crystal & space group & functional & result \\
\hline
rhombohedral calcium titanium trioxide (CaTiO3) & R-3, no. 148 & r²SCAN & hole mass (in the ab plane) 2.2 m_e; hole mass (along c) 14 m_e \\
triclinic C17H20F2N4O3S & P1, no. 1 & r²SCAN+rVV10 & hole mass (at 14° from a) 4.2 m_e; hole mass (at 14° from the normal to the ac plane) 16 m_e \\
monoclinic magnesium sulphite (MgSO3) & P21/c, no. 14 & r²SCAN & hole mass (at 8° from the normal to the bc plane) 2.7 m_e; hole mass (along b) 11 m_e; hole mass (at 8° from c) 12 m_e \\
monoclinic Au1 K1 Na1 P1 & P21/m, no. 11 & r²SCAN+rVV10 & hole mass (along b) 0.73 m_e; hole mass (at 5° from the normal to the ab plane) 1.5 m_e; hole mass (at 5° from a) 6.8 m_e \\
tetragonal Cu2 Eu1 F8 Li1 & I422, no. 97 & r²SCAN & hole mass (in the ab plane) 16 m_e; hole mass (along c) 48 m_e \\
Ba6AsP2Cl3 & C2/m & r²SCAN+rVV10 & hole mass (at 6° from a) 3.5 m_e; hole mass (along b) 4.0 m_e; hole mass (at 6° from the normal to the ab plane) 14 m_e \\
monoclinic Ca1 La1 Mn1 O6 Ti1 & Pc, no. 7 & r²SCAN+U & hole mass (along b) 0.64 m_e; hole mass (along a) 0.70 m_e \\
NaNpS2 & I41/amd & r²SCAN & hole mass (in the ab plane) 2.1 m_e; hole mass (along c) 2.0 m_e \\